Relaxed structures from a DFT study of W on Ge's site at the 30° Shockley partial in Ge (Fd-3m)

They can include metastable forms and reference structures, such as a clean host or a free molecule. Learned potentials proposed many of the starting structures, and made any amorphous part.

The defect in the perfect supercell (Ge575W, charge +1, net moment 2.5 μB), relaxed in r2SCAN:
576
Lattice="20.8635 -19.6703 0 20.8635 19.6703 0 0 0 16.0607" pbc="T T T"
Ge 20.864 -17.212 0
Ge 23.181 -16.393 0.001
Ge 16.227 -13.933 0
Ge 23.182 -13.933 0
Ge 18.545 -13.115 0
Ge 25.5 -13.115 0
Ge 11.591 -10.654 0
Ge 18.546 -10.656 -0.001
Ge 25.5 -10.655 -0.001
Ge 13.908 -9.836 0
Ge 20.863 -9.837 0
Ge 27.817 -9.837 0
Ge 13.909 -7.377 -0.001
Ge 20.863 -7.378 -0.001
Ge 27.805 -7.377 0.005
Ge 9.272 -6.557 0
Ge 16.227 -6.559 0
Ge 23.18 -6.558 -0.001
Ge 30.121 -6.558 0.007
Ge 9.273 -4.098 0
Ge 16.227 -4.1 -0.001
Ge 23.182 -4.098 -0.001
Ge 30.135 -4.097 0.001
Ge 37.093 -4.099 0
Ge 4.636 -3.279 0.001
Ge 11.591 -3.28 0
Ge 18.545 -3.282 0
Ge 25.499 -3.279 -0.001
Ge 32.448 -3.262 0.008
Ge 4.637 -0.819 0
Ge 11.591 -0.821 0
Ge 18.546 -0.822 -0.001
Ge 25.5 -0.82 -0.001
Ge 32.45 -0.805 0.006
Ge 39.41 -0.82 0.001
Ge 0 -0.001 0.001
Ge 6.954 -0.001 0
Ge 13.909 -0.002 0
Ge 20.863 -0.003 -0.001
Ge 27.818 0 0
Ge 34.773 0.002 0.002
Ge 6.955 2.458 0
Ge 13.909 2.456 -0.001
Ge 20.864 2.457 -0.001
Ge 27.818 2.46 -0.001
Ge 34.772 2.46 0
Ge 9.273 3.276 0
Ge 16.227 3.274 0
Ge 23.181 3.277 0
Ge 30.135 3.28 0
Ge 37.09 3.278 0.001
Ge 9.273 5.735 -0.001
Ge 16.228 5.733 -0.001
Ge 23.182 5.737 0
Ge 30.136 5.739 0
Ge 11.591 6.555 0
Ge 18.545 6.554 0
Ge 25.499 6.556 0
Ge 32.453 6.557 0
Ge 18.546 9.014 -0.002
Ge 25.5 9.016 0
Ge 13.915 9.82 0.008
Ge 20.863 9.833 0.001
Ge 27.817 9.835 0
Ge 13.924 12.284 0.02
Ge 20.866 12.293 0
Ge 27.819 12.295 0
Ge 16.244 13.111 0.01
Ge 23.182 13.113 0.001
Ge 23.182 15.572 0
Ge 18.546 16.39 0.001
Ge 19.704 -16.394 2.008
Ge 19.704 -13.934 2.007
Ge 26.66 -13.933 2.007
Ge 15.067 -13.114 2.008
Ge 22.022 -13.116 2.008
Ge 15.068 -10.655 2.007
Ge 22.023 -10.656 2.007
Ge 28.979 -10.655 2.007
Ge 10.431 -9.835 2.008
Ge 17.386 -9.837 2.008
Ge 24.34 -9.837 2.008
Ge 10.432 -7.376 2.007
Ge 17.386 -7.378 2.007
Ge 24.336 -7.377 2.009
Ge 31.295 -7.376 2.007
Ge 12.749 -6.558 2.007
Ge 19.703 -6.559 2.007
Ge 26.651 -6.557 2.012
Ge 33.614 -6.558 2.022
Ge 5.796 -4.097 2.008
Ge 12.75 -4.099 2.007
Ge 19.705 -4.1 2.006
Ge 26.658 -4.097 2.007
Ge 33.612 -4.098 2.007
Ge 8.114 -3.279 2.008
Ge 15.068 -3.281 2.007
Ge 22.022 -3.281 2.007
Ge 28.976 -3.278 2.007
Ge 35.93 -3.28 2.007
Ge 1.16 -0.82 2.008
Ge 8.114 -0.819 2.007
Ge 15.068 -0.822 2.007
Ge 22.023 -0.821 2.007
Ge 28.976 -0.818 2.008
Ge 35.931 -0.821 2.008
Ge 3.477 -0.001 2.008
Ge 10.432 -0.001 2.008
Ge 17.386 -0.004 2.007
Ge 24.34 -0.001 2.007
Ge 31.291 0.007 2.013
Ge 38.249 -0.002 2.008
Ge 3.478 2.459 2.008
Ge 10.432 2.458 2.007
Ge 17.387 2.455 2.007
Ge 24.341 2.459 2.007
Ge 31.293 2.465 2.01
Ge 38.25 2.458 2.008
Ge 5.795 3.277 2.008
Ge 12.75 3.275 2.008
Ge 19.704 3.275 2.007
Ge 26.658 3.278 2.008
Ge 33.612 3.279 2.009
Ge 12.75 5.734 2.007
Ge 19.705 5.735 2.007
Ge 26.659 5.738 2.007
Ge 33.613 5.738 2.007
Ge 15.07 6.546 2.01
Ge 8.114 6.556 2.007
Ge 22.022 6.554 2.008
Ge 28.976 6.558 2.008
Ge 15.074 9.002 2.015
Ge 22.024 9.014 2.007
Ge 28.977 9.017 2.007
Ge 10.433 9.835 2.006
Ge 17.388 9.831 2.009
Ge 24.34 9.834 2.008
Ge 17.401 12.29 2.017
Ge 24.342 12.294 2.008
Ge 19.714 13.112 2.012
Ge 26.659 13.114 2.008
Ge 19.706 15.572 2.008
Ge 22.023 16.39 2.009
Ge 20.864 -17.212 4.015
Ge 23.181 -16.394 4.016
Ge 16.227 -13.934 4.015
Ge 23.182 -13.934 4.015
Ge 18.544 -13.116 4.016
Ge 25.5 -13.115 4.015
Ge 11.591 -10.654 4.015
Ge 18.545 -10.656 4.015
Ge 25.501 -10.655 4.014
Ge 13.908 -9.836 4.015
Ge 20.862 -9.838 4.015
Ge 27.818 -9.836 4.014
Ge 13.909 -7.377 4.015
Ge 20.861 -7.378 4.015
Ge 27.817 -7.376 4.014
Ge 9.273 -6.557 4.015
Ge 16.226 -6.559 4.015
Ge 23.178 -6.558 4.016
Ge 30.136 -6.557 4.014
Ge 9.273 -4.098 4.015
Ge 16.227 -4.1 4.014
Ge 23.181 -4.098 4.015
Ge 30.136 -4.098 4.014
Ge 37.09 -4.098 4.015
Ge 4.636 -3.279 4.016
Ge 11.591 -3.28 4.015
Ge 18.544 -3.282 4.014
Ge 25.498 -3.279 4.015
Ge 32.454 -3.278 4.015
Ge 4.637 -0.819 4.015
Ge 11.591 -0.821 4.015
Ge 18.546 -0.823 4.014
Ge 25.5 -0.819 4.014
Ge 32.453 -0.818 4.016
Ge 39.409 -0.821 4.015
Ge -0.001 -0.002 4.016
Ge 6.955 -0.001 4.016
Ge 13.909 -0.003 4.015
Ge 20.863 -0.003 4.015
Ge 27.817 0.001 4.015
Ge 34.771 -0.001 4.016
Ge 6.955 2.459 4.015
Ge 13.91 2.456 4.015
Ge 20.864 2.457 4.014
Ge 27.817 2.46 4.015
Ge 34.772 2.458 4.015
Ge 9.273 3.277 4.015
Ge 16.228 3.272 4.016
Ge 23.181 3.276 4.015
Ge 30.134 3.282 4.017
Ge 37.09 3.277 4.016
Ge 9.274 5.737 4.014
Ge 16.23 5.73 4.017
Ge 23.182 5.736 4.015
Ge 30.135 5.741 4.016
Ge 11.592 6.555 4.015
Ge 18.547 6.552 4.016
Ge 25.499 6.556 4.015
Ge 32.453 6.557 4.016
Ge 11.591 9.014 4.013
Ge 18.547 9.012 4.016
Ge 25.5 9.016 4.015
Ge 13.909 9.831 4.015
Ge 20.864 9.832 4.016
Ge 27.817 9.835 4.015
Ge 13.912 12.291 4.024
Ge 20.869 12.292 4.019
Ge 27.819 12.295 4.015
Ge 16.229 13.112 4.016
Ge 23.185 13.113 4.018
Ge 23.183 15.573 4.016
Ge 18.544 16.39 4.016
Ge 19.703 -16.394 6.023
Ge 19.704 -13.934 6.022
Ge 26.66 -13.933 6.022
Ge 15.067 -13.115 6.023
Ge 22.022 -13.116 6.023
Ge 15.067 -10.656 6.022
Ge 22.023 -10.656 6.022
Ge 28.978 -10.654 6.021
Ge 10.431 -9.835 6.023
Ge 17.385 -9.838 6.023
Ge 24.34 -9.837 6.022
Ge 10.432 -7.376 6.022
Ge 17.384 -7.378 6.022
Ge 24.34 -7.377 6.021
Ge 31.294 -7.377 6.021
Ge 12.749 -6.558 6.023
Ge 19.701 -6.56 6.022
Ge 26.657 -6.558 6.022
Ge 33.61 -6.556 6.022
Ge 5.796 -4.097 6.023
Ge 12.75 -4.099 6.022
Ge 19.704 -4.1 6.022
Ge 26.659 -4.098 6.021
Ge 33.612 -4.097 6.022
Ge 8.114 -3.279 6.023
Ge 15.067 -3.281 6.023
Ge 22.021 -3.281 6.022
Ge 28.977 -3.279 6.022
Ge 35.931 -3.281 6.023
Ge 1.159 -0.82 6.023
Ge 8.114 -0.819 6.022
Ge 15.068 -0.822 6.022
Ge 22.023 -0.821 6.022
Ge 28.977 -0.819 6.022
Ge 35.93 -0.821 6.023
Ge 3.477 -0.001 6.023
Ge 10.432 -0.001 6.023
Ge 17.387 -0.006 6.022
Ge 24.34 -0.001 6.022
Ge 31.294 0.001 6.023
Ge 38.248 -0.003 6.024
Ge 3.478 2.459 6.022
Ge 10.432 2.458 6.022
Ge 17.388 2.453 6.022
Ge 24.341 2.459 6.022
Ge 31.294 2.461 6.022
Ge 38.249 2.457 6.023
Ge 5.795 3.277 6.023
Ge 12.75 3.276 6.023
Ge 19.705 3.274 6.023
Ge 26.657 3.279 6.023
Ge 33.612 3.278 6.023
Ge 12.75 5.735 6.022
Ge 19.706 5.734 6.022
Ge 26.659 5.739 6.023
Ge 33.613 5.737 6.022
Ge 8.114 6.556 6.022
Ge 15.068 6.552 6.022
Ge 22.023 6.554 6.023
Ge 28.975 6.559 6.023
Ge 15.07 9.012 6.021
Ge 22.024 9.014 6.023
Ge 28.977 9.018 6.023
Ge 10.432 9.834 6.022
Ge 17.387 9.832 6.023
Ge 24.341 9.834 6.024
Ge 17.388 12.291 6.023
Ge 24.345 12.294 6.023
Ge 19.705 13.112 6.023
Ge 26.661 13.113 6.024
Ge 19.704 15.572 6.023
Ge 22.022 16.39 6.024
Ge 20.863 -17.212 8.03
Ge 23.181 -16.394 8.031
Ge 16.227 -13.934 8.03
Ge 23.182 -13.934 8.03
Ge 18.544 -13.116 8.03
Ge 25.499 -13.115 8.03
Ge 11.59 -10.654 8.03
Ge 18.545 -10.656 8.03
Ge 25.5 -10.655 8.029
Ge 13.908 -9.837 8.031
Ge 20.862 -9.838 8.03
Ge 27.818 -9.836 8.03
Ge 13.908 -7.378 8.03
Ge 20.861 -7.378 8.029
Ge 27.817 -7.376 8.028
Ge 9.273 -6.557 8.031
Ge 16.226 -6.559 8.031
Ge 23.177 -6.559 8.028
Ge 30.136 -6.558 8.03
Ge 9.273 -4.098 8.03
Ge 16.227 -4.1 8.03
Ge 23.181 -4.099 8.029
Ge 30.136 -4.098 8.029
Ge 37.089 -4.099 8.031
Ge 4.636 -3.279 8.031
Ge 11.591 -3.28 8.031
Ge 18.544 -3.282 8.03
Ge 25.498 -3.279 8.029
Ge 32.453 -3.278 8.031
Ge 4.637 -0.819 8.03
Ge 11.591 -0.821 8.03
Ge 18.546 -0.823 8.03
Ge 25.499 -0.819 8.029
Ge 32.453 -0.818 8.029
Ge 39.408 -0.821 8.031
Ge -0.001 -0.002 8.031
Ge 6.954 -0.001 8.031
Ge 13.909 -0.003 8.03
Ge 20.863 -0.003 8.03
Ge 27.816 0.001 8.029
Ge 34.771 -0.001 8.031
Ge 6.955 2.459 8.03
Ge 13.909 2.456 8.03
Ge 20.864 2.457 8.03
Ge 27.817 2.46 8.029
Ge 34.772 2.458 8.03
Ge 9.273 3.277 8.03
Ge 16.228 3.271 8.029
Ge 23.181 3.276 8.03
Ge 30.134 3.281 8.029
Ge 37.089 3.277 8.031
Ge 9.274 5.737 8.03
Ge 16.23 5.729 8.026
Ge 23.182 5.736 8.03
Ge 30.135 5.74 8.03
Ge 11.591 6.555 8.03
Ge 18.546 6.552 8.03
Ge 25.499 6.556 8.031
Ge 32.453 6.557 8.03
Ge 11.591 9.014 8.03
Ge 18.547 9.012 8.029
Ge 25.501 9.016 8.031
Ge 13.909 9.831 8.029
Ge 20.864 9.832 8.031
Ge 27.818 9.835 8.031
Ge 13.911 12.291 8.02
Ge 20.869 12.292 8.027
Ge 27.819 12.295 8.031
Ge 16.228 13.112 8.03
Ge 23.185 13.112 8.03
Ge 23.183 15.572 8.03
Ge 18.544 16.39 8.031
Ge 19.703 -16.394 10.038
Ge 19.704 -13.934 10.037
Ge 26.66 -13.933 10.037
Ge 15.067 -13.115 10.038
Ge 22.021 -13.116 10.038
Ge 15.068 -10.656 10.037
Ge 22.022 -10.656 10.037
Ge 28.979 -10.655 10.036
Ge 10.431 -9.835 10.038
Ge 17.385 -9.838 10.038
Ge 24.339 -9.838 10.037
Ge 10.432 -7.376 10.038
Ge 17.386 -7.378 10.037
Ge 24.335 -7.378 10.034
Ge 31.295 -7.376 10.036
Ge 12.749 -6.558 10.039
Ge 19.703 -6.56 10.038
Ge 26.651 -6.557 10.031
Ge 33.614 -6.558 10.023
Ge 5.796 -4.097 10.038
Ge 12.75 -4.099 10.038
Ge 19.704 -4.1 10.037
Ge 26.658 -4.098 10.036
Ge 33.611 -4.098 10.037
Ge 8.113 -3.279 10.039
Ge 15.067 -3.281 10.038
Ge 22.022 -3.281 10.037
Ge 28.975 -3.278 10.037
Ge 35.93 -3.281 10.04
Ge 1.159 -0.82 10.038
Ge 8.114 -0.82 10.038
Ge 15.068 -0.822 10.038
Ge 22.023 -0.821 10.037
Ge 28.976 -0.818 10.036
Ge 35.931 -0.822 10.037
Ge 3.477 -0.001 10.038
Ge 10.432 -0.002 10.038
Ge 17.386 -0.004 10.038
Ge 24.34 -0.002 10.038
Ge 31.291 0.006 10.033
Ge 38.248 -0.002 10.039
Ge 3.478 2.458 10.037
Ge 10.432 2.457 10.037
Ge 17.387 2.455 10.037
Ge 24.341 2.458 10.037
Ge 31.293 2.464 10.036
Ge 38.249 2.458 10.037
Ge 5.795 3.277 10.038
Ge 12.75 3.275 10.038
Ge 19.704 3.275 10.038
Ge 26.658 3.278 10.038
Ge 33.612 3.279 10.038
Ge 12.75 5.734 10.037
Ge 19.705 5.735 10.038
Ge 26.659 5.738 10.038
Ge 33.613 5.738 10.037
Ge 15.07 6.545 10.034
Ge 8.114 6.556 10.038
Ge 22.022 6.554 10.038
Ge 28.976 6.558 10.039
Ge 15.074 9.001 10.028
Ge 22.023 9.014 10.038
Ge 28.977 9.017 10.038
Ge 10.433 9.835 10.038
Ge 17.388 9.83 10.037
Ge 24.34 9.834 10.039
Ge 17.4 12.29 10.029
Ge 24.342 12.294 10.038
Ge 19.713 13.112 10.036
Ge 26.659 13.113 10.039
Ge 19.706 15.572 10.038
Ge 22.023 16.39 10.039
Ge 20.864 -17.212 12.045
Ge 23.181 -16.394 12.046
Ge 16.227 -13.933 12.045
Ge 23.182 -13.934 12.045
Ge 18.545 -13.115 12.046
Ge 25.499 -13.116 12.045
Ge 11.591 -10.654 12.045
Ge 18.545 -10.656 12.045
Ge 25.499 -10.655 12.044
Ge 13.908 -9.836 12.046
Ge 20.863 -9.838 12.045
Ge 27.816 -9.837 12.043
Ge 13.909 -7.377 12.045
Ge 20.863 -7.378 12.045
Ge 27.805 -7.378 12.038
Ge 9.272 -6.557 12.046
Ge 16.226 -6.559 12.046
Ge 23.18 -6.559 12.045
Ge 30.12 -6.558 12.037
Ge 9.273 -4.098 12.045
Ge 16.227 -4.1 12.045
Ge 23.182 -4.099 12.044
Ge 30.135 -4.097 12.043
Ge 37.092 -4.099 12.045
Ge 4.636 -3.279 12.046
Ge 11.591 -3.28 12.046
Ge 18.545 -3.282 12.045
Ge 25.499 -3.28 12.045
Ge 32.449 -3.264 12.037
Ge 4.636 -0.82 12.046
Ge 11.591 -0.821 12.045
Ge 18.546 -0.822 12.045
Ge 25.5 -0.82 12.044
Ge 32.45 -0.806 12.039
Ge 39.409 -0.82 12.045
Ge 0 -0.002 12.046
Ge 6.954 -0.002 12.046
Ge 13.909 -0.003 12.046
Ge 20.863 -0.003 12.045
Ge 27.817 0 12.045
Ge 34.772 0.001 12.045
Ge 6.955 2.458 12.045
Ge 13.909 2.456 12.045
Ge 20.864 2.457 12.045
Ge 27.818 2.459 12.045
Ge 34.772 2.46 12.045
Ge 9.273 3.276 12.046
Ge 16.227 3.274 12.045
Ge 23.181 3.276 12.045
Ge 30.135 3.28 12.046
Ge 37.09 3.278 12.046
Ge 9.273 5.735 12.044
Ge 16.228 5.733 12.045
Ge 23.182 5.737 12.045
Ge 30.136 5.739 12.045
Ge 11.591 6.554 12.045
Ge 18.545 6.554 12.045
Ge 25.499 6.556 12.046
Ge 32.453 6.557 12.046
Ge 11.592 9.012 12.044
Ge 18.546 9.013 12.046
Ge 25.5 9.016 12.046
Ge 13.915 9.818 12.035
Ge 20.863 9.832 12.046
Ge 27.817 9.835 12.046
Ge 13.923 12.283 12.024
Ge 20.866 12.293 12.046
Ge 27.819 12.295 12.046
Ge 16.243 13.111 12.036
Ge 23.182 13.112 12.046
Ge 23.182 15.572 12.046
Ge 18.545 16.39 12.046
Ge 19.706 -16.392 14.054
Ge 19.705 -13.932 14.053
Ge 26.656 -13.938 14.052
Ge 15.067 -13.115 14.054
Ge 22.023 -13.115 14.053
Ge 15.068 -10.655 14.053
Ge 22.023 -10.655 14.052
Ge 28.967 -10.666 14.051
Ge 10.431 -9.835 14.053
Ge 17.386 -9.837 14.053
Ge 24.34 -9.837 14.053
Ge 10.432 -7.376 14.053
Ge 17.386 -7.378 14.053
Ge 24.34 -7.377 14.052
Ge 31.27 -7.386 14.052
Ge 12.749 -6.558 14.053
Ge 19.703 -6.559 14.053
Ge 26.657 -6.557 14.052
W 33.614 -6.557 14.053
Ge 5.796 -4.097 14.053
Ge 12.75 -4.099 14.053
Ge 19.705 -4.1 14.052
Ge 26.66 -4.097 14.052
Ge 33.612 -4.071 14.053
Ge 8.113 -3.279 14.054
Ge 15.068 -3.281 14.053
Ge 22.022 -3.281 14.053
Ge 28.978 -3.279 14.052
Ge 35.941 -3.266 14.053
Ge 1.159 -0.821 14.053
Ge 8.114 -0.82 14.053
Ge 15.068 -0.822 14.053
Ge 22.023 -0.821 14.052
Ge 28.977 -0.82 14.052
Ge 35.938 -0.808 14.053
Ge 3.476 -0.003 14.054
Ge 10.432 -0.001 14.053
Ge 17.386 -0.004 14.053
Ge 24.34 -0.002 14.053
Ge 31.294 0.003 14.053
Ge 38.255 0.004 14.054
Ge 3.476 2.457 14.053
Ge 10.432 2.458 14.053
Ge 17.387 2.455 14.052
Ge 24.341 2.458 14.052
Ge 31.295 2.461 14.053
Ge 38.252 2.463 14.053
Ge 5.793 3.274 14.053
Ge 12.75 3.276 14.053
Ge 19.704 3.275 14.053
Ge 26.658 3.278 14.053
Ge 33.612 3.279 14.054
Ge 12.75 5.735 14.052
Ge 19.705 5.735 14.053
Ge 26.659 5.738 14.053
Ge 33.613 5.738 14.053
Ge 8.11 6.547 14.053
Ge 15.068 6.553 14.053
Ge 22.022 6.555 14.053
Ge 28.976 6.558 14.054
Ge 15.069 9.011 14.052
Ge 22.023 9.015 14.053
Ge 28.977 9.017 14.053
Ge 10.421 9.82 14.052
Ge 17.385 9.833 14.053
Ge 24.34 9.834 14.054
Ge 17.388 12.293 14.053
Ge 24.342 12.294 14.054
Ge 19.704 13.111 14.054
Ge 26.659 13.113 14.054
Ge 19.704 15.571 14.054
Ge 22.021 16.39 14.054
Ge 11.592 9.013 16.059
